Simulation summary

| Formula | Space group | Case | Method | Theoretical E_gap [eV] |
|---|---|---|---|---|
| monoclinic ZrHfS₃Se | Pm | - | r2SCAN+rVV10 | 1.1 |
| hexagonal CdCaOS | P6₃mc | under uniaxial strain of +1.5% in the [0001] direction | DFT-LDA | 1.6 |
| In2AlP3 | Cmcm | - | r2SCAN meta-GGA | 0.0 |
| tetragonal FeRuBa₂O₆ | P4/mmm | P4/mmm-type order, 33% pairs of dissimilar atoms | r2SCAN meta-GGA | 0.0 |